DFT results

Within PBE0, CdTl4P4S in R3m is found to have a computed smallest direct gap of 0.487 eV. MgBeGe2P4 in I-4 (-2% biaxial strain in the (110) plane) was studied in DFT-PBEsol, where its computed smallest direct gap equals 0.862 eV. NaLi$_{2}$Sb in Fm$\bar{3}$m was studied in hybrid DFT (HSE06), where its computed smallest direct gap equals 2.416 eV. BaGaBO$_{3}$F$_{2}$ in P6$_{3}$/m was studied in hybrid DFT (HSE06), where its computed smallest direct gap equals 7.594 eV.